Simulation summary

monoclinic In₂GaSb₃ in Cc, No. 9, (010) biaxial strain, ε = -1%; DFT (r2SCAN); strain energy: 2.063 meV/atom; half-trace of the in-plane stress tensor (compression negative): -0.969 GPa
tetragonal ordered YTa₀.₅Nb₀.₅O₄ in P4̄m2, No. 115, (100) biaxial strain, ε = -1.5%; DFT-PBEsol; strain energy: 7.304 meV/atom; half-trace of the in-plane stress tensor (compression negative): -5.167 GPa
hexagonal Ti₃Co₃GeSi₂ in P6̄2m, No. 189, +2% strain along the [11̄00] axis, no transverse cell relaxation; MACE-MPA-0 (machine-learned potential); strain energy: 4.148 meV/atom; uniaxial stress (+ tensile, − compressive): 4.828 GPa
GaAl3O6 in Cm, -1% biaxial strain in the (100) plane; PET-MAD-S 1.6 (machine-learned potential); strain energy: 2.028 meV/atom; half-trace of the in-plane stress tensor (compression negative): -3.280 GPa
trigonal Ga₂AlPAs₂ in P3m1, No. 156, (0001) biaxial strain, ε = +1%; r2SCAN+D3(BJ)-ATM; strain energy: 2.460 meV/atom; half-trace of the in-plane stress tensor (compression negative): 1.788 GPa
orthorhombic TaMo in Cmmm, No. 65, (100) biaxial strain, ε = +1.5%; PET-OMat-S (machine-learned potential); strain energy: 7.545 meV/atom; half-trace of the in-plane stress tensor (compression negative): 4.732 GPa
W₃S₅Te, isolated sheet, biaxially strained in plane by +1.5%; PET-OMat-S (machine-learned potential); strain energy: 6.102 meV/atom; avg. in-plane σ2D (tension > 0): 2.109 N/m
beta-brass (CuZn) in Pm-3m, -3.6% biaxial strain in the (110) plane, other dimensions held; SevenNet-l3i5 (machine-learned potential); strain energy: 31.40 meV/atom; half-trace of the in-plane stress tensor (compression negative): -12.13 GPa
hexagonal La₂SSe₂ in P6̄m2, No. 187, (101̄0) biaxial strain, ε = -2.4%; DFT-PBE; strain energy: 8.717 meV/atom; half-trace of the in-plane stress tensor (compression negative): -1.666 GPa
Ga2S2Se in Imm2, +2.4% biaxial strain in the (100) plane, other dimensions held; PET-MAD-S 1.6 (machine-learned potential); strain energy: 6.490 meV/atom; half-trace of the in-plane stress tensor (compression negative): 1.747 GPa
orthorhombic ordered Ge₀.₅Si₀.₅O₂ in C222₁, No. 20, (001) biaxial strain, ε = +3%; MACE-MPA-0 (machine-learned potential); strain energy: 5.124 meV/atom; half-trace of the in-plane stress tensor (compression negative): 1.734 GPa
monoclinic ordered Ta₀.₂₅Nb₀.₇₅WMo in Cm, No. 8, -3% uniaxial deformation along [100]; SevenNet-0 (machine-learned potential); strain energy: 4.747 meV/atom; uniaxial stress (+ tensile, − compressive): -3.044 GPa
AgY2Ge2 in P4/mbm, -1% biaxial strain in the (100) plane; PET-OMAD-S (machine-learned potential); strain energy: 1.771 meV/atom; half-trace of the in-plane stress tensor (compression negative): -1.328 GPa
tetragonal ordered Hf₀.₅Zr₀.₅O₂ in I4₁/a, No. 88, +0.5% uniaxial deformation along [001]; DFT-PBE; strain energy: 0.146 meV/atom; uniaxial stress (+ tensile, − compressive): 1.230 GPa
trigonal ordered Cd₀.₅Hg₀.₅S₀.₅Te₀.₅ in P3m1, No. 156, (0001) biaxial strain, ε = +1%; Stillinger-Weber (force field); strain energy: 1.659 meV/atom; half-trace of the in-plane stress tensor (compression negative): 0.915 GPa
GaSe, sheet, +4% biaxial strain in its plane; DFT-PBEsol; strain energy: 24.90 meV/atom; avg. in-plane σ2D (tension > 0): 3.127 N/m